{"compound": "Ba4Zr3SnO12", "space_group": "P4/mmm", "system": "+2% biaxial strain in the (001) plane", "method": "PBE", "volume [Å³ per atom]": 15.4}
{"compound": "monoclinic SnSi5C6", "space_group": "Cm, No. 8", "method": "GFN1-xTB (tight binding)", "bulk modulus [GPa]": 197}